First-principles data

r2SCAN+rVV10 predicts that LaMgGeBr in R-3m has an electron density of states mass of 1.4 m_e, an effective density of conduction states at 300 K of 4.3e+19 per cm³, a distance to the next conduction band of 0.24 eV, a hole mass of 2.3 m_e, a hole density of states mass of 3.8 m_e and an effective density of valence states at 300 K of 1.8e+20 per cm³. r2SCAN+rVV10 gives BaMgTe₂ in Pnma an electron density of states mass of 0.43 m_e, an effective density of conduction states at 300 K of 7e+18 per cm³, a distance to the next conduction band of 0.48 eV, a hole mass of 0.52 m_e, a hole density of states mass of 1.9 m_e and an effective density of valence states at 300 K of 6.5e+19 per cm³. DFT-r2SCAN gives Na₂Cr₂SiS₆ in C2/m an electron density of states mass of 4.1 m_e, an effective density of conduction states at 300 K of 2.1e+20 per cm³, a distance to the next conduction band of its spin of 0.02 eV, a hole mass of 2.1 m_e, a hole density of states mass of 4.8 m_e and an effective density of valence states at 300 K of 2.6e+20 per cm³. DFT-r2SCAN gives WZ AlAs an electron density of states mass of 2.1 m_e, an effective density of conduction states at 300 K of 7.9e+19 per cm³, a distance to the next conduction band of 0.17 eV, a hole mass of 0.82 m_e, a hole density of states mass of 1.3 m_e and an effective density of valence states at 300 K of 3.8e+19 per cm³. r2SCAN+rVV10 gives ordered Rb₀.₅K₀.₅S in P-62m an electron density of states mass of 0.73 m_e, an effective density of conduction states at 300 K of 1.6e+19 per cm³, a distance to the next conduction band of 0.10 eV, a hole mass of 3.0 m_e, a hole density of states mass of 4.7 m_e and an effective density of valence states at 300 K of 2.6e+20 per cm³. r2SCAN+U gives CaMn(PO₄)₂ in P-3 an electron density of states mass of 14 m_e, an effective density of conduction states at 300 K of 1.3e+21 per cm³, a distance to the next conduction band of its spin of 0.00 eV, a distance to the conduction bottom of the other spin of 0.71 eV, a hole mass of 3.0 m_e and a hole density of states mass of 3.1 m_e. r2SCAN+rVV10 gives C₄H₁₄O₈P₂Zn in C2/c an electron density of states mass of 1.2 m_e, an effective density of conduction states at 300 K of 3.2e+19 per cm³, a distance to the next conduction band of 1.12 eV, a hole mass of 1.8 m_e, a hole density of states mass of 9.7 m_e and an effective density of valence states at 300 K of 7.5e+20 per cm³. DFT-r2SCAN predicts that Li₄Pa₃S₈ in C2 has an electron density of states mass of 17 m_e, an effective density of conduction states at 300 K of 1.8e+21 per cm³, a distance to the next conduction band of its spin of 0.00 eV, a hole density of states mass of 19 m_e, an effective density of valence states at 300 K of 2.1e+21 per cm³ and a distance to the next valence band of its spin of 0.08 eV.